First-principles data

(10-10)-oriented Ni1 Pd1 Sn2 surface (P-3m1), 13.9 Å film | AM05 | density of states within about 0.2 eV of the Fermi level 0.531 states/eV per atom
Al2 C1 V3 (P4132), boron dopant on a carbon site (B_C), 1 in 4 | optB86b-vdW | density of states within about 0.4 eV of the Fermi level 0.542 states/eV per atom
Ba1 Ga3 Ir2 (Cmcm), aluminum dopant on a gallium site (Al_Ga) (6-fold site), 1 in 12 | r2SCAN | density of states within about 0.4 eV of the Fermi level 0.406 states/eV per atom
TaFe2Pb3O9 (P-3m1), neutral Pb vacancy (site 2 of 2), 30-atom cell, from the pure elements | r2SCAN (remark: doubtful) | defect formation energy 3.53 eV
Al1 Cu1 I4 (I-4), indium dopant on an aluminum site (In_Al), 1 in 5 | HSE06 | substitution energy 0.71 eV
Mo1 Pt1 S6 Sn1 (P312), isolated sheet, 2 layers | HSE12s (remark: doubtful: the cells may differ in a second way, such as a distortion that only some of them made, so their differences needn't come from the stated change) | ionization potential 5.91 eV
Ga7P2As5 (Cm) | r2SCAN | lattice constant a 17.28 Å | lattice constant b 3.963 Å | lattice constant c 9.703 Å
(001)-oriented scheelite HoVO4 surface, 11.1 Å film | HSE06 | ionization potential 8.30 eV
La2 O1 Sn1 (P4/nmm) | HSE06 | density of states within about 0.2 eV of the Fermi level 0.185 states/eV per atom
CaIrO3-type MgGeO3, niobium dopant on a magnesium site (Nb_Mg), 1 in 6 | LMBJ (remark: doubtful: the moment doesn't fit the electron count, so bands are partly filled on this k-mesh) | net spin moment of the cell 2.04 μB | largest spin moment on one atom 1.736 μB
S1 Se2 Sr3 (P-3m1) | PET-OMat-S+D3(BJ) (machine-learned potential) | shear modulus (Hill average) 30.41 GPa | Young's modulus (Hill average) 74.74 GPa | elastic constant C11 83.63 GPa | elastic constant C12 22.41 GPa | elastic constant C13 31.35 GPa | elastic constant C33 75.92 GPa
(010)-oriented Al3 As5 Ga2 surface (Cm), 6.0 Å film | HSE06 | ionization potential 5.68 eV
Ag1 Li1 O4 Sr2 (P4/mmm), neutral silver antisite on the lithium site (Ag_Li), 32-atom cell | PBE0 (remark: doubtful: the run may have ended in a false, metastable or unconverged electronic or spin state) | calculated gap between filled and empty levels 0.000 eV | net spin moment of the cell 0.000 μB | largest spin moment on one atom 0.202 μB
K3InBr4 (I4/mmm) | LDA | calculated smallest direct gap 2.595 eV
CsBaIrH6 (F-43m), (110) surface, 5.8 Å film | HSE06 | surface energy 0.16 J/m²
Bi3 Ca1 Mg3 (R-3), neutral oxygen interstitial defect (O_i), 28-atom cell, from the pure elements | HSE06 (remark: doubtful: it includes the strain energy of another functional's geometry) | defect formation energy -3.84 eV
KGeF3, (100) film, about 14 Å thick (on the ordered crystal's own axes) | PBEsol | ionization potential 5.22 eV
Al1 As8 Ga3 In4 (Pm), neutral indium antisite on the gallium site (In_Ga) (site 1 of 3), 32-atom cell, from the pure elements | r2SCAN+D3(BJ)-ATM | defect formation energy 0.20 eV
CdZnSn2As4 (I-4) | HSE06 | calculated band gap 0.45 eV
Zn2Sn2AsSb3 (C2), Bi substituting for Sb (site 1 of 2), 1 in 12 | LC-ωPBE+SOC | calculated widest gap near the Fermi level 4.559 eV | calculated gap between filled and empty levels 4.559 eV
Ca2 Cu4 P5 Pd2 (I4/mmm), neutral calcium vacancy (V_Ca), 26-atom cell, from the pure elements | MS0 (remark: doubtful: it includes the strain energy of another functional's geometry) | defect formation energy 2.97 eV
(100)-oriented Co2 P2 Th1 surface (P4/nmm), 4.0 Å film | PBEsol (remark: doubtful) | density of states within about 0.2 eV of the Fermi level 0.353 states/eV per atom
BaCdBiF, (100) film, about 9 Å thick (on the ordered crystal's own axes), with Sb for the outermost Bi | HISS | calculated smallest direct gap 1.283 eV
La2 Mg1 Sn9 (P4/mmm), neutral tin vacancy (V_Sn) (site 3 of 4), 24-atom cell | MS-PBEl | density of states within about 0.4 eV of the Fermi level 0.552 states/eV per atom
Hf1 N4 Ti2 Zr1 (P4/mmm), neutral nitrogen vacancy (V_N) (next to 4 Hf and 2 Ti), 32-atom cell | r2SCAN | density of states within about 0.4 eV of the Fermi level 0.429 states/eV per atom
(110)-oriented Cl4 F2 Rb2 V1 surface (C2/m), 22.4 Å film | CHGNet 0.3.0+D3(BJ) (machine-learned potential) | surface energy 0.15 J/m²
(110)-oriented Au1 In1 Sn1 surface (F-43m), 11.7 Å film | HSEsol+SOC | work function 4.44 eV
(100)-oriented O3 V2 surface (C2/m), 9.9 Å film | LDA | work function 5.22 eV [expt.: O3 V2 (R-3c): work function = 4.9 eV (average for clean surface)]
Ga1 Mn2 (I4/mmm) | r2SCAN | density of states within about 0.4 eV of the Fermi level 0.904 states/eV per atom
(001)-oriented Mn3 Ni2 surface (P4/mmm), 7.6 Å film | HSE06 (remark: doubtful: it includes the strain energy of another functional's geometry) | surface energy 3.13 J/m²
Cd2 S1 Te1 (I-42d), neutral native cadmium interstitial (Cd_i), 40-atom cell, from the pure elements | r2SCAN | defect formation energy 2.22 eV
(001)-oriented O4 Si1 Ti1 surface (P-421m), 17.1 Å film | LDA (remark: doubtful: it includes the strain energy of another functional's geometry) | surface energy 2.48 J/m²